[r2SCAN+rVV10] H2Te2S4 (space group P1): calculated electronic band gap = 1.44 eV
[DFT (r2SCAN)] MgAgAu (space group Imm2, #44): 4d orbital population per Ag atom (occupied states) = 9.9, barycentre of the filled part of the Ag 4d band referenced to the Fermi energy = -5.04 eV, 5d orbital population per Au atom (occupied states) = 9.8, barycentre of the filled part of the Au 5d band referenced to the Fermi energy = -4.71 eV